Q: What does r2SCAN give for Cu₉MgSb₂ (#166)?
A: The bandwidth of hyperbolic dispersion is 0.00 eV and the ⟨ε2^inter⟩ (800–2500 nm) is 69.

Task: estimate the r2SCAN+rVV10 result for C₁₀H₁₄FN₅O₅ (#4).
Answer: average Bader volume of C 6.7 Å^3, average Bader volume of H 4.6 Å^3, average Bader volume of O 16.8 Å^3, average Bader volume of N 13.7 Å^3 and average Bader volume of F 15.7 Å^3

Task: estimate the r2SCAN result for FeMn₃Ta₄ (#47).
Answer: Fe spin moment magnitude (with SOC) 1.44 Bohr magnetons and net spin magnetisation including spin-orbit coupling 0.91 μB per formula unit

Task: estimate the r2SCAN result for Ac₂Si₃Zn₆ (#189).
Answer: real part of the dielectric function at 633 nm 14 and ε2 at 633 nm 33